{"formula": "Ba3O(CO4)", "sg": "I4/mcm", "xc": "r2SCAN", "cell volume per atom [Å³/atom]": 15.4}
{"formula": "SbSc2Si", "sg": "Cmcm", "xc": "r2SCAN", "cell volume per atom [Å³/atom]": 21.7}
{"formula": "O48PbSn16Zn15", "sg": "R3", "xc": "r²SCANh", "cell volume per atom [Å³/atom]": 11.3}
{"formula": "NaSiO(OH)3", "sg": "P63", "xc": "r²SCAN+rVV10", "cell volume per atom [Å³/atom]": 9.5}
{"formula": "NiO6PtRa2", "sg": "P-3m1", "xc": "r²SCAN+U", "cell volume per atom [Å³/atom]": 15.1}
{"formula": "GaNi14Sb", "sg": "P4/mmm", "xc": "r2SCAN", "cell volume per atom [Å³/atom]": 11.2}
{"formula": "ordered PtSb0.5P1.5", "sg": "P21", "xc": "r²SCAN+rVV10", "cell volume per atom [Å³/atom]": 17.3}
{"formula": "Fe4MnSb12", "sg": "Im-3", "xc": "r2SCAN", "cell volume per atom [Å³/atom]": 22.8}
{"formula": "AlBiS3", "sg": "Pm", "xc": "r²SCAN+rVV10", "cell volume per atom [Å³/atom]": 23.7}
{"formula": "AsIn2LiTe2", "sg": "I-4m2", "xc": "r²SCAN+rVV10", "cell volume per atom [Å³/atom]": 30.9}
{"formula": "BiMo6Te6I", "sg": "R-3", "xc": "rev-vdW-DF2", "cell volume per atom [Å³/atom]": 25.6}
{"formula": "B2CsTa8Te8", "sg": "P422", "xc": "r2SCAN", "cell volume per atom [Å³/atom]": 27.2}
{"formula": "GaHf3N2", "sg": "P63/mmc", "xc": "r2SCAN", "cell volume per atom [Å³/atom]": 14.1}
{"formula": "Al6BeLi4N4O8Si", "sg": "Pmn21", "xc": "r²SCAN+rVV10", "cell volume per atom [Å³/atom]": 9.7}
{"formula": "B8Cr3NiO24Ru4", "sg": "P-1", "xc": "r2SCAN", "cell volume per atom [Å³/atom]": 8.9}
{"formula": "CaN18Si17Ti36", "sg": "P-6m2", "xc": "r2SCAN", "cell volume per atom [Å³/atom]": 12.4}